Computed values

At the LDA level, ZnSn2Bi(11-20) (R3m, No. 160) (6.5 Å thin film) (remark: doubtful) shows an electronic density of states near the Fermi level (within about 0.2 eV) of 0.352 states/eV per atom.
At the TASK level, the point defect B_i⁰ in ordered Ca4Sb2.5P0.5 (I-4, No. 82) (28-atom host supercell) shows an electronic density of states near the Fermi level (within about 0.4 eV) of 0.337 states/eV per atom.
According to r²SCAN, Cu2SnP2(11-20) (P-3m1, No. 164) (3.8 Å thin film) has a work function φ of 4.39 eV.
According to AM05, the (100) surface of Sr2Pt2In (C2/c) (14.9 Å film) has a work function φ of 1.88 eV.